[r2SCAN meta-GGA] Sc-In compound ScIn₇ in Fm-3m (remark: metallic, and in good metals electrons carry most of the heat): ratio of bulk to shear moduli (K/G) = 7.35, longitudinal sound velocity = 2.93 km/s, transverse sound velocity = 0.99 km/s, v_m = 1.13 km/s, Debye temperature T_D = 116 K, minimal lattice thermal conductivity (k_min) = 0.32 W/mK